Calculated properties

TaNbO5 (Cm) by HSE => mean distance from Ta to its 5 nearest neighbours 1.926 Å, mean distance from Nb to its 5 nearest neighbours 1.919 Å
La4GePTe2 (P2/m), selenium-for-phosphorus substitution (Se_P), 1 out of 4 by LDA (remark: doubtful: it includes the strain energy of another functional's geometry) => substitution energy -0.97 eV
NbRuRhAl (P4mm), (110) face, t_film = 4.2 Å by r²SCAN => surface energy 2.15 J/m2
ordered Zn0.5Cd0.5SbTe2Cl (C2/m) by GGA-PBEsol => volume 29.0 Å³/atom
FeCo4 (R-3m) by SevenNet-l3i5 (machine-learned potential) => volume 10.7 Å³/atom
Ba2PtAl2 (R-3m), (11-20) face, t_film = 8.6 Å by r²SCAN => work function 2.53 eV
rock-salt SrS (Fm-3m), (001) surface, 17.9 Å film by LDA => electron affinity 2.51 eV
ordered Ta0.25Nb0.75Al3 (P2/m) by HSE => density of states within about 0.4 eV of the Fermi level 0.125 states/eV per atom